crystal  system  method  remark  change in the mean O 1s − Zn 2p binding-energy difference relative to crystalline ZnO, highest of 8 quenched samples [eV]  spread (1 SD) of the change in the mean O 1s − Zn 2p core-level binding energy separation among 8 quenched structures [eV]
amorphous In-Zn-O with In:Zn = 2:1  non-defective  r2SCAN ΔSCF  such values missed their lab check; a learned potential made the glass  -0.42  0.07